At the LAK on r2SCAN geometries level, an In atom (bonded to 5 O; to 6 O without the defect; 2.06 Å from the defect) at an O vacancy (charge 0; the missing O was bonded to 1 In and 2 Zn; nearest metals Zn at 1.6 Å, Zn at 1.6 Å, In at 2.1 Å, Zn at 2.8 Å and In at 3.0 Å) in amorphous indium gallium zinc oxide with an atomic ratio of In:Ga:Zn = 1:1:2 (remark: such values missed their lab check, which had only other elements; a learned potential made the glass) shows a QCC C_Q for In-115 of -120 MHz. According to rev-vdW-DF2, substitutional Sb at the Si site 2.1 Å below the Sc-terminated ScSi(010) surface (axes c < a < b) has a Δz of Sb from the topmost clean-surface atoms (positive outward) of -2.18 angstrom, a Sb off-centering distance of 0.11 angstrom, a Sb–Sc nearest-neighbour distance of 2.78 angstrom, a Sb–Si nearest-neighbour distance of 2.79 angstrom, an atoms-in-molecules (AIM) charge of antimony of -1.27 e and a max. host atom displacement of 0.27 angstrom.